Simulation summary

1. a-La2O3/a-SiO2 interface with a nearby oxygen vacancy, 5.9 Å into the amorphous SiO2 from interface 1, total charge 0, reaction: Si-Si + H2O → Si-OH + H-Si: r2SCAN+rVV10 + transition-state theory with a kT/h prefactor (remark: one path at one site in one model; not checked against measurements) log10 of the zero-point-corrected forward rate per second (at 125 °C) 0.8, log10 of the zero-point-corrected forward rate per second (at 400 °C) 6.0, log10 of the zero-point-corrected reverse rate per second (at 125 °C) -15.7, log10 of the zero-point-corrected reverse rate per second (at 400 °C) -3.8
2. amorphous indium tin zinc oxide (In:Sn:Zn = 3:1:2 in atomic ratio) with interstitial hydrogen, 145-atom model no. 2: HSE06 (relaxed in HSE06) + transition-state theory with r2SCAN prefactors (remark: a learned potential made the glass; the activation energy is too high, to judge by measurements on In-Ga-Zn oxides) log10 of the defect's diffusivity in cm²/s (charge +1, at 100 °C) -15.1, log10 of the defect's diffusivity in cm²/s (charge +1, at 200 °C) -12.4, log10 of the defect's diffusivity in cm²/s (charge +1, at 300 °C) -10.6, log10 of the defect's diffusivity in cm²/s (charge +1, at 400 °C) -9.4
3. bare GaAs(110) surface, reaction Ga(C2H5)3(g) → Ga(C2H5)2* + C2H5* (dissociative adsorption; Ga(C2H5)2 goes to the As atom and C2H5 to the Ga atom) at two bonded surface atoms (bare Ga and bare As), surface supercell of 1.35 nm²: RPBE//r2SCAN+rVV10 (remark: not checked against measurements) adsorption energy before reaction (negative if bound) 0.24 eV, reaction energy (from the separated reactants to the product) -0.14 eV
4. zinc blende AlN with Ga on 4.17% of the cation sites and Gd on 4.17% of the cation sites, stress-free, one quasi-random Al44Ga2Gd2N48 cell: LDA (remark: not checked against measurements) energy relative to the wurtzite phase 46.1 meV per formula unit
5. reaction Ru(Me-amd)2(CO)2(g) + 5 O2(g) → Ru(s) + 6 CO2(g) + 4 HCN(g) + 7 H2(g), Me-amd: N,N'-dimethylacetamidinate: ωB97M-V with measured sublimation enthalpies (remark: this method missed its lab check) reaction enthalpy at 298 K -15.63 eV
6. In-Ga-Zn oxide (amorphous, 1:3:2 metal atomic ratio), O atom (of those within 4 Å) whose 1s level changes most at an O vacancy holding one H (charge -1; with two electrons trapped on metals): LAK on r2SCAN geometries (remark: such values missed their lab check; a learned potential made the glass; some sites may ionize in a larger cell; some sites aren't minima in HSE06; some sites include a lasting rearrangement of the glass; most sites are probably less stable than at charge +1) size of the quadrupole coupling C_Q of ¹⁷O (mean over 26 sites) 3.94 MHz, size of the quadrupole coupling C_Q of ¹⁷O (lowest of 26 sites) 1.95 MHz, size of the quadrupole coupling C_Q of ¹⁷O (highest of 26 sites) 5.94 MHz, scatter (1σ) of the size of the quadrupole coupling C_Q of ¹⁷O (over 26 sites) 1.06 MHz, size of the quadrupole coupling C_Q of ¹⁷O (mean over the 7 sites where it's bonded to 2 Ga and 1 Zn) 4.58 MHz, size of the quadrupole coupling C_Q of ¹⁷O (mean over the 3 sites where it's bonded to 1 Ga and 2 Zn) 4.74 MHz
7. amorphous InGaZnO4 (cooled at 3 K/ps), O atom (neighbours Ga at 1.83 Å (which has 5 O), In at 2.10 Å (6 O), In at 2.15 Å (5 O)), defect-free, quenched sample 7, 1 eV broadening, energy scale calibrated to ZnO's measured peak: r2SCAN with a full core hole (remark: such values missed their lab check; a learned potential made the glass) onset of the O K-edge absorption (where the cross-section reaches 0.25 Mb) 531.71 eV, centroid of the O K-edge absorption (over 528 to 548 eV) 538.63 eV, peak energy of the O K-edge absorption (1st of 2 peaks) 533.3 eV, peak energy of the O K-edge absorption (2nd of 2 peaks) 538.1 eV
8. otherwise clean AlN(10-10), reaction N2H4(g) + H* → N2H3* + H2(g) (exchange with a surface group; the molecule's H atom bonds to the surface group's H atom, and the rest of the molecule stays on the surface) at a surface Al atom, 1.23 nm² cell: r2SCAN+rVV10 (remark: the saddle covers only a later part of the step; the saddle may be that of another motion) change in the cell's outward dipole (at the transition state, from the surface before the step) 0.45 e Å
9. α-cristobalite SiO2(101) with 4.9 single silanols per nm², band of the Si-O stretch of O bonded to Si and Zn (mixed with the Zn-O stretch of O bonded to Si and Zn; one mode per cell) at the reacting site before the step Zn-O-H* + Hf(NMe2)4 → Zn-O-Hf(NMe2)3* + HNMe2 (earlier: ZnMe2 binds at O-H and loses Me as CH4, then H2O replaces the grafted group's Me with OH, releasing CH4), 1.6 nm² cell: PBEsol (remark: not checked against measurements; rough, from few k-points) infrared intensity (per cell, summed over both in-plane directions) 160 km/mol
10. In-Ga-Zn oxide (amorphous, 2:1:3 metal atomic ratio), 12 Ga atoms, sample 6, generated by quenching, no defect introduced: LAK on r2SCAN geometries (remark: such values missed their lab check; a learned potential made the glass) mean size of the quadrupole coupling C_Q of ⁷¹Ga (over all) 15.1 MHz, mean size of the quadrupole coupling C_Q of ⁷¹Ga (over the 8 bonded to 4 O) 15.4 MHz, mean size of the quadrupole coupling C_Q of ⁷¹Ga (over the 4 bonded to 5 O) 14.6 MHz
11. monoclinic ZrO2 [P21/c], N on O's site next to Sc on Zr's site, charge -1, spin 1/2, on the O site with 4 Zr at a mean 2.21 Å, about C1 symmetry, nucleus: Sc with 6 O at 2.03 to 2.26 Å and 1 N at 2.56 Å, part of the defect, 2.56 Å from the atom with the most spin: PBEsol on HSE06 geometries (remark: not checked against measurements; this charge is never the stable one) quadrupole coupling eQVzz/h of ⁴⁵Sc -12.2 MHz
12. BSG oxide with a 4:15 B-to-Si atomic ratio (simulation cell Si30B8O72), reaction Si-O + NH3 → Si-NH2 + H-O of one molecule with one Si-O bond, one bond chosen as representative, 1.61 Å long, coordination 4 O at the attacked Si and 2 Si at the leaving O, angle at that O 144°: PBE0-D3(BJ) on r2SCAN+rVV10 geometries (remark: the glass is a bond-switching model) calculated gap of the cell at Γ (before the molecule comes) 8.28 eV, calculated gap of the cell at Γ (with the molecule beside it, before it reacts) 6.87 eV, calculated gap of the cell at Γ (at the transition state) 7.52 eV, calculated gap of the cell at Γ (in the product) 6.94 eV
13. amorphous Ga-Zn-O with Ga:Zn = 1:5, O atom (bonded to 5 Zn at 1.94 to 2.26 Å), sample 7, generated by quenching, no defect introduced: LAK on r2SCAN geometries (remark: such values missed their lab check; a learned potential made the glass) quadrupole coupling C_Q of ¹⁷O 2.27 MHz
14. rutile TiO2 with 2 In for Ti and 1 O vacancy in 24 formula units, lowest arrangement found, stress-free, space group P1, the ideal rutile cell's axes a ≤ b: LDA (remark: not checked against measurements; the rutile cell can't hold a distortion that may lower it) lattice constant a 4.578 Å, lattice constant b 4.578 Å, lattice constant c 2.960 Å, volume per formula unit 31.01 Å³, largest deviation of a cell angle from 90° 1.0 degrees
15. hydrogen interstitial close to the amorphous HfO2/amorphous Al2O3 interface, depth 1.1 Å in a-Al2O3 from interface 1, 1 O bonds at charge +1, 1 Al + 1 Hf bonds at charge -1, Fermi level at the a-HfO2 valence-band maximum, referenced to H2 molecules: HISS (remark: one site in one model; not checked against measurements) formation energy (charge 0) 2.36 eV, formation energy (charge -1) 5.01 eV
16. amorphous Ga-Zn-O with Ga:Zn = 2:1, Ga atom (neighbours O at 1.88, 1.90, 1.97 and 2.01 Å; H at 1.65 Å; nearest metal Ga at 2.94 Å; 1.65 Å from the defect) at an O vacancy holding one H (charge +1; as H on metal; the missing O was bonded to 2 Ga and 1 Zn; nearest metals Zn at 1.7 Å, Ga at 1.8 Å, Ga at 3.1 Å, Ga at 3.3 Å and Ga at 3.3 Å): r2SCAN (remark: such values missed their lab check; a learned potential made the glass) quadrupole coupling C_Q of ⁷¹Ga -10.2 MHz, field-gradient asymmetry η 0.58
17. In-Ga-Zn oxide (amorphous, 2:1:1 metal atomic ratio), O atom (of those within 4 Å) whose 1s level changes most at an O vacancy holding one H (charge -1; with two electrons trapped on metals): LAK ΔSCF on r2SCAN geometries (remark: not checked against measurements; a learned potential made the glass; most sites may ionize in a larger cell; some sites aren't minima in HSE06; some sites include a lasting rearrangement of the glass; most sites are probably less stable than at charge +1) scatter (1σ) of the core-level O 1s binding-energy shift (over 34 sites) 0.45 eV
18. HfSiO4 [I41/amd], N on O's site next to P on Si's site, charge -1, spin 1/2, about C1 symmetry, nucleus: O with 1 P at 1.55 Å and 2 Hf at 2.24 Å, 2.24 Å from the atom with the most spin: r2SCAN on HSE06 geometries (remark: this charge is never the stable one) quadrupole coupling eQVzz/h of ¹⁷O -5.08 MHz, net spin on the atom (in its Voronoi cell) 0.035 electrons
19. CoSi2 [Fm-3m], He at a vacancy trap on the Co sublattice, He coordinated by 8 Si and 5 Co: r2SCAN shortest He-Si distance 2.35 Å, shortest He-Co distance 2.64 Å, distance of He from the nearest ideal Si site (an occupied one) 2.29 Å, distance of He from the nearest vacated Co site 2.6 Å
20. Ge(111):H with one H per top Ge, etch step (*Ge)SiBr3 + Br(g) → *Ge• + SiBr4(g) (Br• breaking the last Si-Ge back bond, from the Si side), cell area 1.25 nm²: rev-vdW-DF2//r2SCAN+rVV10 (remark: r2SCAN+rVV10 missed its lab check on barriers; a barrierless path may exist; its electronic state is in doubt; semilocal DFT tends to lower or remove radicals' barriers) reverse barrier (from the adsorbed products) 1.27 eV, overall barrier (largest rise from any state to a later one, desorption included) 0.31 eV
21. the reaction Rh(Cp)* → Rh(cyclo[CCHCHCHCH])* + H* on Al/Rh-terminated RhAl(110) precovered with 3.0 Cl per nm², 1.01 nm² cell: harmonic transition-state theory on RPBE//rev-vdW-DF2 log10 of the forward rate constant in s⁻¹ (200 °C) -3.0, log10 of the forward rate constant in s⁻¹ (300 °C) -0.3, log10 of the forward rate constant in s⁻¹ (400 °C) 1.6, log10 of the backward rate constant in s⁻¹ (300 °C, per site at unit coverages) 6.8
22. Ru2Al3 [I4/mmm], substitutional Co on the Ru site (Co_Ru): r2SCAN (remark: not checked against measurements) solution energy (against bulk Co and bulk Ru) 0.78 eV
23. rutile TiO2, substitutional Cr on the Ti site (Cr_Ti), M_tot = 0 μ_B at q = +2, M_tot = 1 μ_B at q = +1: HSE06 (remark: a lower electronic state was found; depends on the cell's size; from an extrapolated curve; such barriers missed their lab check, and real ones can be far lower) classical capture barrier from the configuration-coordinate curves (electron capture at charge +2) 1.09 eV
24. InAl7N8 [Cm], Pt interstitial defect (Pt_i), ordered alloy, chemical potentials referenced to the elemental phases: rev-vdW-DF2 with HSE06 band edges (remark: a lower state may be missing; not checked against measurements) formation energy with Fermi level in mid gap 5.79 eV, most stable charge with Fermi level in mid gap 0.00 e
25. clean Al(111), C atom (bonded to H and 2 C) of intact adsorbed hexafluoroacetylacetone (enol), surface coverage 0.91 nm⁻²: PBEsol ΔSCF on r2SCAN+rVV10 geometries (remark: not checked against measurements) core-level C 1s binding-energy shift (relative to C bonded to H and 2 C in gaseous Hhfac, after adding the adsorbate-free surface's work function) -3.12 eV
26. overall reaction MoCl4(g) + 10 SiH2Cl2(g) = MoSi2(s) + 8 SiHCl3(g) + 6 H2(g): rev-vdW-DF2 (remark: this method missed its lab check, putting depositions too far uphill) electronic reaction energy -4.79 eV, reaction free energy with each gas at 1 bar (200 °C) -5.81 eV, reaction free energy with each gas at 1 bar (300 °C) -5.97 eV, reaction free energy with each gas at 1 bar (400 °C) -6.15 eV
27. RuTi [Pm-3m], Fe impurity, chemical-potential range limited by precipitation of the pure elements or by vacancies forming spontaneously, without other compounds as competing phases: optB86b-vdW on r2SCAN geometries (remark: the same calculation in r2SCAN missed its lab check; this route is in doubt) equilibrium activation energy of diffusion by Ru vacancies, from its most stable site (Ru-rich) 7.07 eV, equilibrium activation energy of diffusion by Ti vacancies, from its most stable site (Ru-rich) 4.67 eV, equilibrium activation energy of diffusion by Ru vacancies, from its most stable site (Ti-rich) 5.16 eV, equilibrium activation energy of diffusion by Ti vacancies, from its most stable site (Ti-rich) 8.87 eV
28. clean GaP(001)-2×4 with mixed dimers, reaction Sb(CH3)3(g) → Sb(CH3)2* + CH3* (dissociative adsorption; Sb(CH3)2 goes to the P atom and CH3 to the Ga atom) at the two atoms of one dimer (bare Ga and bare P), 2.36 nm² cell: RPBE//r2SCAN+rVV10 (remark: r2SCAN+rVV10 missed its lab check on barriers) activation barrier (from the adsorbed state) 1.88 eV, transition-state energy (relative to the separated reactants) 1.49 eV, reverse barrier 1.80 eV
29. monoclinic-phase HfO2(010) capacitor with Mo(110) electrodes and 5.6 excess O atoms per nm², Hf atom (bonded to 6 O at 2.03 to 2.29 Å; 2.2 Å from the defect's centre; 3.2 Å into the monoclinic HfO2(010) from the electrode's outer plane) at an O vacancy (4.3 Å into the monoclinic HfO2(010) from the electrode's outer plane) in a stack: LAK ΔSCF on r2SCAN geometries (remark: atoms' shifts narrowly missed their lab check; one small model of the interface; a lower structure may be missing; the oxide's binding energies are probably too high) difference of the Hf 4f binding energy from that of gaseous HfF4 (the solid's counted from the Fermi level, and the gas's from the vacuum level) -8.77 eV
30. amorphous In-Zn oxide (In:Zn = 1:2), In atom (bonded to 5 O; 3.79 Å from the defect) at an O vacancy (charge 0; the missing O was bonded to 2 In and 2 Zn; nearest metals In at 1.5 Å, Zn at 1.9 Å, Zn at 2.4 Å, In at 2.5 Å and Zn at 2.9 Å): r2SCAN (remark: not checked against measurements; a learned potential made the glass; includes a lasting rearrangement of the glass; with the core hole its sign may differ) initial-state In 1s binding-energy shift (relative to its element's mean in the defect-free film) 0.23 eV, initial-state In 1s binding-energy shift (relative to the same atom without the defect) 0.28 eV
31. gaseous HfI(NMe2)3, name: tris(dimethylamido)iodohafnium: binary-encounter-Bethe (BEB) theory on G0W0 levels//ωB97X-D3(BJ) (remark: not checked against measurements) total electron-impact ionization cross section at 10 eV 1.11 Å², total electron-impact ionization cross section at 12 eV 3.52 Å², total electron-impact ionization cross section at 15 eV 7.73 Å², total electron-impact ionization cross section at 20 eV 15.8 Å², total electron-impact ionization cross section at 30 eV 27.0 Å², total electron-impact ionization cross section at 50 eV 35.2 Å²
32. one-layer-thick 2D WSe2, one impact of a neutral 5 eV H atom, incident along the normal, aimed at a point 0.1 Å from the highest W atom, on a line that passes 1.84 Å from Se at the top and 1.87 Å from Se at the top, slab at 0 K: r2SCAN molecular dynamics (remark: one trajectory, not a mean) greatest depth of the H (below the host's highest atom, negative above it) 0.52 Å, closest approach of the projectile to any Se atom 1.77 Å, closest approach of the projectile to any W atom 1.15 Å, greatest recoil energy of any of the slab's Se atoms 0.03 eV, greatest recoil energy of any of the slab's W atoms 0.12 eV